DFT results

compound & space group & method & result \\
\hline
orthorhombic Sr₂AgAu & Amm2 & r2SCAN & resistivity times mean free path along worst axis 22.8 ×10⁻¹⁶ Ω m² \\
tetragonal MnIr₃ & I4/mmm & r2SCAN & states at Fermi level with spin-orbit coupling 0.79 per eV per atom; cohesive energy with spin-orbit coupling 5.85 eV/atom \\
hexagonal K₃Nb₈O₂₁ & P6₃/mcm & r2SCAN & width of hyperbolic range 0.00 eV; mean interband ε2 from 800 to 2500 nm 0.78 \\
triclinic MgZr(PO₄)₂·4H₂O & P1̄ & r2SCAN & electron density of states mass 3.2 m_e; effective density of conduction states at 300 K 1.4e+20 per cm³; distance to the next conduction band 0.13 eV; hole mass 8.7 m_e; hole density of states mass 13 m_e; effective density of valence states at 300 K 1.1e+21 per cm³ \\